Computed values

compound & symmetry & case & theory & result \\
\hline
Be$_{3}$Zn$_{3}$S$_{4}$Te$_{2}$ & No. 156 & -0.75% equibiaxial strain in (0001) & DFT-PBEsol & calculated direct band gap 1.347 eV \\
CdI2-type ZrTe$_{2}$ & - & +1.6% strain applied along the [1-100] axis & HSEsol & calculated electronic band gap 0.0 eV \\
Ni2Pd4Cu3In3 & P3m1 & - & DFT-r2SCAN & unit-cell parameter a 4.365 angstrom; unit cell dimension c 10.69 angstrom; ρ 10.15 g/cc; mean NN distance 2.584 angstrom; shortest Pd nearest-neighbour distance 2.579 angstrom; longest Pd bond length in the first coordination shell 3.247 angstrom \\
Sn$_{5}$Se$_{7}$ & No. 12 & - & PET-OMat-S (machine-learned potential) & bulk modulus B 19 GPa \\
Mg2SrUO6 & R-3 & - & DD-r2SCANH & calculated electronic band gap 5.2 eV \\
Mg$_{4}$Pb$_{3}$S$_{6}$Se & No. 160 & - & DFT-r2SCAN & V/N 28 Å3/atom \\
Y$_{2}$Mo$_{2}$O$_{7}$ pyrochlore & - & +2% equibiaxial strain in (001) & TASK & D(E) averaged from about 0.4 eV below to about 0.4 eV above E$_{F}$ 0.211 states/eV per atom; near-E$_{F}$ spin polarization 100 %; maximum spin magnetic moment on a single atom 1.896 μ_B \\
Fe$_{2}$NiZnC & No. 123 & - & PET-OMat-S (machine-learned potential) & C44 61.94 GPa; Poisson's ratio (Voigt–Reuss–Hill average) 0.304; polycrystalline longitudinal sound velocity 6.294 km/s; v$_{t}$ (polycrystal) 3.340 km/s; Debye temperature Θ$_{D}$ from the average sound velocity 505.2 K \\